compound, symmetry, system, method, result
Nb6AlSn, No. 200, (111) face, DFT-PBEsol, surface formation energy 2.12 J/m2
LiNbCoGa, No. 216, carriers: electrons, "PBEsol, with the gap widened to HSE06's", electronic part of the relative permittivity after widening the bandgap to that of HSE06 22.2; static relative permittivity ε_r with the bandgap opened to match HSE06 39.3
Ge31Si, No. 217, "wavelength: 940, thickness: 600, diameter: 5, bias: 1.2, gap: G0W0, bands: hse06", "a photodiode's simulation (drift-diffusion, with G0W0's gap, HSE06's carriers and r²SCAN's spectrum)", PD bandwidth 155.23 GHz; quantum efficiency η at λ = 940 nm 81 %; η × f_3dB 125.41 GHz; J_sat 66966.6 A/cm²
GaAlGeSiAs2, P63mc, -, r²SCAN+rVV10, volumetric mass density 4.34 g/cm^3; ΔE vs. competing phases 36 meV/atom; cohesive energy (E_coh) 3.94 eV/atom
K4(O2)F2, No. 12, -, r²SCAN+rVV10, E_form -2.06 eV/atom
VCoSi, No. 216, "temperature: 300, bands: hse06, carriers: holes, doping: 19", r²SCAN's bands fitted to HSE06's (with spin-orbit coupling), bandgap of the input band structure (HSE06 with SOC) 1.50 eV
Ba2LaGaSe5, No. 46, -, SCAN, E_form -1.88 eV/atom
SrTc2Ge2, No. 74, -, isotropic Eliashberg theory in r²SCAN, r2SCAN-based critical temperature within the isotropic Migdal–Eliashberg formalism 0.9 K